Calculated properties

ZnAlBTe₄ (I4̄)
functional: SevenNet-0 (machine-learned potential)
V/N: 29.1 A^3/atom

Ni₃Rh (Pm3̄m)
functional: r2SCAN+SOC
calculated E_gap: 0.00 eV

HgZn3S3Se (P3m1)
functional: Stillinger-Weber (force field)
G_VRH: 29.58 GPa
Young's modulus E in the Hill approximation: 79.18 GPa
second-order elastic constant C11: 120.7 GPa
second-order elastic constant C12: 61.26 GPa
second-order elastic constant C13: 59.36 GPa
second-order elastic constant C33: 134.4 GPa

Li2BaCaAs2 (P-3m1)
functional: DFT-HSE06
formation energy: -1.15 eV per atom

BaSc₂S₂Se₂ (Cccm)
functional: DFT-PBEsol
V/N: 28.9 A^3/atom

GaAlNAs (Cc)
functional: PET-OMat-S (machine-learned potential)
bulk modulus B: 103 GPa

Sr₂MgP₂ (Cmc2₁)
functional: DFT (LDA)
V/N: 25.5 A^3/atom

InAlPSb (R3m), -3.6% biaxial strain in the (0001) plane
functional: DFT-r2SCAN
V/N: 25.9 A^3/atom

Ba₂MgAs₂ (Cmc2₁)
functional: mBJ
calculated E_gap: 1.41 eV

InGa₅Te₃Se₃ (Cm), +2% uniaxial strain along [010], other dimensions held
functional: HSE06+D3(BJ)
calculated E_gap: 1.46 eV

Li2TlI3 (P-4m2)
functional: SCAN
remark: doubtful
mh* (harmonic average over directions): 1.152 mₑ

CoSi2 (I4/mcm)
functional: DFT-PBEsol
density: 5.389 g/cm3
mean nearest-neighbour distance: 2.373 Å
unit-cell parameter a: 5.434 Å
lattice constant c: 4.804 Å
mean Si-site bond distance (CN = 15): 2.726 Å
expt.: CoSi2 (Fm-3m): density = 4.96 g/cm³ (X-ray)

Sc₄InAl (P6̄m2)
functional: LDA (VWN)
DOS near EF (about ±0.2 eV): 1.424 states/eV per atom

D019 MoCo₃ (P6₃/mmc)
functional: DFT-r2SCAN
net magnetization: 0.48 μB/atom

Y₂RuCoZn (Imm2)
functional: optB88-vdW
remark: doubtful: it includes the strain energy of another functional's geometry
formation energy: -0.39 eV per atom

Ba₂RhTaO₆ (Fm3̄m)
functional: DFT-PBEsol
formation energy: -2.59 eV per atom